Calculated properties

| Crystal | Case | Theory | Result |
|---|---|---|---|
| reactant-side complex (gas-phase protolysis, RuF5 + H2O2 → Ru(OOH)F4 + HF) | quartet | ωB97X-D3(BJ) | length of the Ru–F bond that is cleaved in the reaction 2.09 Å; Mayer bond order for the ruthenium–fluorine bond that undergoes cleavage in the reaction 0.35; length of the H–O bond that is cleaved in the reaction 1.32 Å; Mayer bond order for the hydrogen–oxygen bond that undergoes cleavage in the reaction 0.38; separation of the ruthenium and oxygen atoms between which the reaction forms a bond 3.68 Å; Mayer bond order for the ruthenium–oxygen bond established in the course of the reaction 0.00 |
| the gas-phase ligand exchange RuH3F2 + SiH4 → RuH4F + SiH3F | - | ωB97X-D3(BJ) | R_Ru–F (reacting bond in reactant 1) 1.89 Å; Mayer bond order (MBO) of the reactive Ru–F bond in the first reactant 0.75; Hirshfeld atomic charge on ruthenium in reactant 1 0.59 e; second reactant's reacting Si–H bond length 1.48 Å; MBO of the reacting Si–H bond in reactant 2 0.96; charge on the silicon centre in the second reactant by Hirshfeld partitioning 0.29 e |